Calculated properties

1. amorphous SiO2 with 4.1 OH groups/nm², C atom (in C7H11HfN; bonded to 3 H and N; one of 2 alike) of the adsorbed product of the step O-H* + O-Hf(C5H5)(NMe2)2* → (O)2Hf(C5H5)(NMe2)* + HNMe2 (earlier: HfCp(NMe2)3 binds at O-H and loses NMe2 as HNMe2), at a coverage of 0.69/nm²: PBEsol ΔSCF on r²SCAN+rVV10 geometries (remark: its lab check passed, but had no case like this; one small patch, and a learned potential made the glass; the surface is metastable, as it has a lower form; the product may have lower forms) C 1s XPS peak position on a binding-energy scale zeroed at the adsorbate-free surface's vacuum level and calibrated with one measured line 291.19 eV